[HSE06] interstitial H in amorphous InGaZnO4 of low density (5.24 g/cm³), mean over 3 sites with 1 In + 1 Ga + 1 Zn around the hydroxyl's O (remark: a learned potential made the glass; not checked against measurements): lowest single-hop barrier for proton transfer to another O, charge +1 = 0.47 eV